Simulation summary

(001) Ag1 In1 Sr3 surface (Cmcm), film thickness 8.5 Å
functional: HSE06 hybrid DFT
workfunction: 3.0 eV

(101) Ir1 Nb3 Pt2 surface (P4/mmm), film thickness 8.2 Å
functional: DFT (PBEsol)
workfunction: 4.6 eV

(11-20) Ir1 Pd2 Sn4 surface (R-3m), film thickness 10.5 Å
functional: r2SCAN meta-GGA
workfunction: 4.6 eV

(11-20) Ag1 Al6 Ni1 Pt2 surface (P3m1), film thickness 4.2 Å
functional: HSE06 hybrid DFT
workfunction: 4.6 eV

HfNi2Te3 (C2/m), (110) surface, 11.2 Å film
functional: r²SCAN+rVV10
workfunction: 4.8 eV

(110) Cu1 Mo1 Ti2 surface (P4/mmm), film thickness 4.5 Å
functional: DFT (PBEsol)
workfunction: 4.3 eV

(10-10) hexagonal Laves phase Be<sub>2</sub>Re surface, film thickness 7.5 Å
functional: HSE06 hybrid DFT
workfunction: 4.6 eV

CaMgLaAg (P4mm), (110) surface, 5.3 Å film
functional: HSE06 hybrid DFT
workfunction: 3.0 eV

(010) Ag5 Au6 Sn1 surface (C2/m), film thickness 8.7 Å
functional: DFT (PBEsol)
workfunction: 4.6 eV

Pd2AuAg2In2 (C2/m), (100) surface, 4.6 Å film
functional: optPBE-vdW
workfunction: 4.3 eV

(110) Sc1 Zn2 Zr1 surface (P4/mmm), film thickness 6.9 Å
functional: HSEsol+SOC
workfunction: 3.9 eV

B2 Mo1 Ni1, slab model of the (001) surface, thickness: approx. 13 Å, indexing: ordered cell
functional: DFT (PBEsol)
workfunction: 4.7 eV

MgTi2C (R-3m), (11-20) surface, 7.7 Å film
functional: r2SCAN meta-GGA
workfunction: 3.4 eV

(110) Al3 La1 Sc2 surface (P4/mmm), film thickness 9.8 Å
functional: HSE06 hybrid DFT
workfunction: 3.1 eV

(110) ordered Ta<sub>0.1</sub>Nb<sub>0.9</sub> surface (P4/mmm), film thickness 4.6 Å
functional: DFT (PBEsol)
workfunction: 4.5 eV

ZrIrCu (Cmcm), (100) surface, 4.2 Å film
functional: DFT (PBEsol)
workfunction: 4.7 eV

(010) Ag2 Ba4 O1 surface (P2<sub>1</sub>/m), film thickness 11.7 Å
functional: HSE06 hybrid DFT
workfunction: 2.3 eV

(111) Mg6 N1 Si2 surface (Fm-3m), film thickness 4.9 Å
functional: DFT (PBEsol)
workfunction: 3.6 eV

(100) Rh2 Si1 Ti1 surface (I4/mmm), film thickness 7.8 Å
functional: r2SCAN meta-GGA
workfunction: 4.2 eV

HfIr2Zn (Fm-3m), (110) surface, 8.8 Å film
functional: DFT (PBEsol)
workfunction: 4.6 eV

As2 Ni5 Sn1, slab model of the (001) surface, ~11 Å thick, indexed on the ordered crystal's axes, outermost As replaced by P
functional: MS1
workfunction: 5.2 eV

Ta2CoSi2 (C2/m), (100) surface, 8.4 Å film
functional: HSE06 hybrid DFT
workfunction: 4.2 eV

(010) As2 Pd3 surface (Ibam), film thickness 20.5 Å
functional: MGGAC
workfunction: 4.9 eV

(010) C1 La1 Sc1 surface (Pmmn), film thickness 13.7 Å
functional: r²SCAN+SOC
workfunction: 2.6 eV